DFT results

Task: estimate the MACE-MPA-0 (machine-learned potential) result for Sc6AsP2Sb3 in No. 12.
Answer: formation energy per atom -1.17 eV per atom

Q: What does r²SCAN give for Pd8CuSi2 in No. 71?
A: The formation energy per atom is -0.41 eV per atom.

Q: What does OFR2 give for V2Ru in No. 164 (remark: doubtful: it includes the strain energy of another functional's geometry)?
A: The formation energy per atom is -0.25 eV per atom.

Task: estimate the HSE result for ScZr2In3 in No. 65 (remark: doubtful: it includes the strain energy of another functional's geometry).
Answer: formation energy per atom -0.44 eV per atom

Task: estimate the GGA-PBEsol result for Sr2Cu3S5 in No. 71.
Answer: formation energy per atom -0.92 eV per atom

Q: What does GGA-PBEsol give for SrAl2Ge2O8 in No. 147?
A: The formation energy per atom is -2.49 eV per atom.

Task: estimate the GGA-PBEsol result for Mg2SnGeO6 in No. 12.
Answer: formation energy per atom -2.10 eV per atom

Q: What does HSE give for Y3Au2Zn in P4/mmm (remark: doubtful: it includes the strain energy of another functional's geometry)?
A: The formation energy per atom is -0.73 eV per atom.

Task: estimate the LDA result for CaScSe2 in No. 129 (remark: doubtful: it includes the strain energy of another functional's geometry).
Answer: formation energy per atom -1.86 eV per atom

Task: estimate the rVV10 result for an atomically thin sheet of SnZrO3 in No. 148 (1L).
Answer: formation energy per atom -2.60 eV per atom

Q: What does LDA give for PdTe5 in No. 10 (remark: doubtful: it includes the strain energy of another functional's geometry)?
A: The formation energy per atom is -0.15 eV per atom.

Task: estimate the optPBE-vdW result for Mg2Zn3S4Se in No. 119 (remark: doubtful: it includes the strain energy of another functional's geometry).
Answer: formation energy per atom -1.14 eV per atom